Task: estimate the PBEsol result for the (110) face of ScNi2Zn in P4/mmm, No. 123 (film 4.4 angstroms in thickness) (remark: doubtful).
Answer: DOS within ~0.2 eV of EF 0.541 states/eV per atom

Task: estimate the LDA (VWN) result for Ti2Ge in I4/mmm, No. 139.
Answer: DOS within ~0.2 eV of EF 0.971 states/eV per atom